First-principles data

Crystal, System, Functional, Remark, Shortest bond length Al-O [Å], Longest bond length Al-O [Å], Bond length Al-Cl (to the adsorbate) [Å]
bare (1-102) surface of α-Al₂O₃, "surface Al atom (bonded to 5 O, and to Cl of the adsorbate; 0.1 Å below the adsorbate-free surface's top heavy atom) beside reacted HCl (split into Cl (on Al) and H (on O)), surface coverage 0.82 nm⁻²", r2SCAN+rVV10, other products may be lower, 1.78, 2.19, 2.23